First-principles data

| compound | symmetry | case | method | remark | result |
|---|---|---|---|---|---|
| Si: silicon with 2 B added and 3 Si removed, in charge state −1, structure 436ba7 | - | - | Our DFT code (PBEsol) | - | energy referenced to the starting point -0.23 eV |
| cubic GaN, doped with 10^15.5 cm⁻³ Mg, grown at 850 °C with anion share 1 and 10^0 bar of hydrogen, annealed at 850 °C | - | - | VASP (PBEsol) | hydrogen from H2 or its compound with the anion, whichever gives it the lower chemical potential | EA − EV 0.127 eV |
| ZrFe2Si2 | No. 139 | - | r2SCAN meta-GGA | - | volume per atom 14.3 A^3/atom |
| β-SrCN2 | - | (01-12) face | r2SCAN+rVV10 | - | γ_surf 0.51 J/m^2 |
| LuTeI | No. 59 | (001) face | r2SCAN+rVV10 | - | γ_surf 0.12 J/m^2 |
| Th2N2Te | P-3m1 | compare: structure | RPBE against the same structure | - | E − E_ref (RPBE, ref: lower-energy structure in the trial report) 76 meV atom⁻¹ |
| HfO2: monoclinic HfO2 with 1 Ag, 1 C, 1 O and 1 H added, in charge state +2, structure 53a1da | - | - | Our DFT code (PBEsol) | - | energy referenced to the starting point -6.25 eV |
| La2Be2SnO7 | No. 113 | - | r2SCAN meta-GGA | - | calculated Eg^dir 3.63 eV |